DFT results

monoclinic Ca4IrBi intermetallic (C2/c, #15) was studied in DFT-r2SCAN, where its spin polarisation at Fermi level equals 11 %.
The Hf–N complex (Hf_Al–N_O) in rhombohedral perovskite AlLaO3 was studied in PBE0, where its metastable transition level above valence band (+2/+1) equals 1.81 eV and its metastable transition level above valence band (+1/0) equals 1.75 eV.
Within r²SCAN+rVV10, orthorhombic barium lanthanum aluminum sulfide (Ba2LaAlS5) (Cmc2_1, #36) is found to have a rms displacement along one axis at 298 K (Ba) of 0.104 Å, a rms displacement along one axis at 298 K (La) of 0.096 Å, a rms displacement along one axis at 298 K (Al) of 0.100 Å and a rms displacement along one axis at 298 K (S) of 0.104 Å.
tetragonal calcium iridium silicide (CaIrSi3) (I4mm, #107) was studied in DFT-r2SCAN, where its quadrupole coupling size (Ir) equals 163 MHz and its highest NQR line (Ir) equals 81.4 MHz.